Calculated properties

## Hf (P63/mmc), in shear on (10-10) along [-12-10], other stresses relaxed
r2SCAN results
minimum phonon frequency over q-points commensurate with a small supercell at a shear strain of 10.5% (excluding acoustic modes at Γ, imaginary given as negative): 0.90 THz